| formula | space group | system | experimental value | method | remark | result |
|---|---|---|---|---|---|---|
| InBP2 (11-20) surface | R3m | film thickness 5.5 Å | - | rev-vdW-DF2 | doubtful: it includes the strain energy of another functional's geometry | surface energy 0.3 J/m^2 |
| CsCl-type rubidium iodide (110) surface | Pm-3m | film thickness 15.4 Å | RbI (Fm-3m): electron affinity = 1.2 eV | PBE+D4 | - | electron affinity (EA) 1.7 eV |
| HfNbCN | P3m1 | - | - | SevenNet-l3i5 (machine-learned potential) | without LO-TO splitting | highest optical phonon frequency at Γ 798 cm^-1 |
| rhombohedral iron(III) fluoride | - | Cl_F, 1 of 24 replaced | - | DFT-r2SCAN | not the ground state | a 5.100 angstrom; lattice parameter c 13.55 angstrom; average distance from the impurity site to the 2 nearest atoms 2.283 angstrom; volume change per atom 4.329 % |
| BiSbTe3 | C2/m | - | - | PBE+D3(BJ) | - | cell volume per atom 32 Å³ per atom |
| AlScBi2O6 | I4/m | - | - | DFT-PBE | - | m_h* (harmonic average over directions) 1.008 m0 |
| rhombohedral germanium selenide | R3m | two-dimensional (2D) nanosheet, 5-layer-thick film | - | rev-vdW-DF2 | - | cleaving energy 1.0 J/m^2 |
| Ru2NbTi (110) surface | P4/mmm | film thickness 6.5 Å | - | revPBE | doubtful: it includes the strain energy of another functional's geometry | surface energy 2.1 J/m^2 |
| MoWTe4 | Pmmn | two-dimensional (2D) nanosheet, 2-layer-thick film | - | DFT-r2SCAN | - | VBM depth below vacuum 4.9 eV |
| GaInSSe | R3m | two-dimensional (2D) nanosheet, layer count 1 | - | PBE0 | - | calculated smallest valence-to-conduction band gap at the same k-point 3.576 eV |
| Tl2Ga2Se3Te | P3m1 | Mg substituting for Tl (next to 3 Te and 1 Tl), 12.5% Mg | - | r2SCAN+D3(BJ) | doubtful | total spin magnetic moment of the cell 0.333 μ_B; largest single-site spin moment (m_max) 0.045 μ_B |
| FeLiN | P63mc | - | - | DFT-PBEsol | - | frequency of the lowest Γ-point optical mode (negative values denote imaginary frequencies) 61.99 cm^-1 |
| Al3GaN2P2 | Pm | Se_P (next to 2 Al and 2 Ga), 1 of 8 replaced | - | DFT (LDA) | doubtful | total spin magnetic moment of the cell 0.000 μ_B; largest single-site spin moment (m_max) 0.000 μ_B |
| ZrNiF6 | Fm-3m | - | - | PBEsol+U | - | largest single-site spin moment (m_max) 1.810 μ_B |
| Sc3In2GaN6 | C2 | - | - | PET-OMat-S+D3(BJ) (machine-learned potential) | - | G_Hill 111.8 GPa; E_Hill 280.8 GPa; highest zone-center phonon frequency of the computed cell 604.6 cm^-1; mixing enthalpy with respect to C2 ScInN2 and C2 ScGaN2 12.58 meV per atom; ν (Hill average) 0.255; v_L (polycrystal) 7.380 km/s |
| HfVO4 | P21/c | (001) surface, 5.1 Å film | - | DFT-PBEsol | - | magnetization M 0.2 μB/atom |